Cd3FeSe4 [P-4m2] by r²SCAN => volume per atom 27.3 Å³ per atom
CsSr2TaNb2O8S2 [P4/mmm] by GGA-PBE => formation enthalpy -2.53 eV atom⁻¹
Li2InO2F [Pmmn] by r²SCAN => volume per atom 10.2 Å³ per atom
Li2ZnCl4 [I-42m] by r2SCAN+rVV10 => formation enthalpy -1.81 eV atom⁻¹
V3Ni6C2 [I4/mmm] by r²SCAN => ρ_calc 7.75 g/cm3, decomposition energy (negative if stable) 124 meV/atom, atomisation energy per atom 5.39 eV atom⁻¹, Fermi-level density of states 0.77 per eV per atom
CsLiPtSe3 [P21/m], gap: HSE06, wavelength: 589, thickness: 500 by PBE with spin-orbit coupling, by independent particles and with the shift to HSE06's gap => IPA optical dielectric constant including spin-orbit interaction 8.91
Cs5I4Cl [P4/mmm] by r2SCAN+rVV10 => formation enthalpy -1.90 eV atom⁻¹
KLaZr2S6 [C2/m] by r²SCAN => volume per atom 30.4 Å³ per atom
Li3BN2 [P42/mnm] by r2SCAN+rVV10 => ρ_calc 1.80 g/cm3, decomposition energy (negative if stable) -201 meV/atom, atomisation energy per atom 4.44 eV atom⁻¹ [measured: Li3BN2 (α, tetragonal, P42212): density 1.75 g/cm³ (experimental density)]
Ba2Ta4O11 [Pm] by GGA-PBE => volume per atom 13.5 Å³ per atom
PbCuF6 [P-1] by r²SCAN => ρ_calc 5.80 g/cm3, decomposition energy (negative if stable) -4 meV/atom, atomisation energy per atom 3.49 eV atom⁻¹
Sr3Cr4O7 [Cmmm] by r2SCAN+U => maximum local magnetic moment 2.85 μB, saturation magnetisation μ_0M_s 0.00 T, FM stabilisation energy against the most favourable competing order -255 meV per magnetic atom
HfW3O8 [P3m1] by r²SCAN => modulus of elasticity in shear 119 GPa, Young modulus 301 GPa
Fe3NiAs4 [P21/m] by r²SCAN => volume per atom 13.8 Å³ per atom
Au3InSe4 [Ibam] by r2SCAN+rVV10 => net spin moment 0.00 Bohr magnetons per atom
MgAu2O4 [I41/amd] by HSE06 => calculated bandgap energy 2.98 eV